First-principles data

hydroxylated monoclinic HfO2(-111), with 2.3 terminal OH and 2.3 bridging OH per nm², reaction MoCl5 → MoCl4* + Cl*, 1.31 nm² cell, gas at 10 Pa | transition-state theory on HSE06-D3(BJ)//r2SCAN+rVV10 (remark: r2SCAN+rVV10 missed its lab check on sticking probabilities; a higher saddle may lie on the way; an unconfirmed saddle; from a constrained structure, not a true saddle; includes a rearrangement of the surface; other bonds change too; the product can fall back, so it assumes a further step that takes 1 s; the saddle covers only part of the step; the saddle may be that of another motion) | log10 of net reaction events per site per second at 150 °C, disregarding competing reactions: 4.2 | log10 of net reaction events per site per second at 250 °C, disregarding competing reactions: 4.1 | log10 of net reaction events per site per second at 350 °C, disregarding competing reactions: 3.9 | log10 of net reaction events per site per second at 450 °C, disregarding competing reactions: 3.5
amorphous SiO2 film surface with an areal OH density of 4.1/nm², reaction O-H* + HfCp(NMe2)3 → O-Hf(C5H5)(NMe2)2* + HNMe2 (HfCp(NMe2)3 = (cyclopentadienyl)tris(dimethylamido)hafnium) at a full inhibitor layer of CF3COOH (bound by CF3COOH + OH* → C2O2F3* + H2O; 3.4 per nm²), in-plane cell area 1.45 nm², pressure of the gas 10 Pa | transition-state theory on rev-vdW-DF2//r2SCAN+rVV10 (remark: not checked against measurements; from a constrained structure, not a true saddle; one patch of a glass that a learned potential made; the slab has a lower form; with estimated vibrations) | log10 of net reaction events per site per second at 250 °C, disregarding competing reactions: -13.7